Calculated properties

* Ag2F10Mg3Zn (Cm): HSE06 hybrid DFT energy of mixing from Mg2AgF5 and Zn2AgF5 in the Cmcm structure 0.122 meV/atom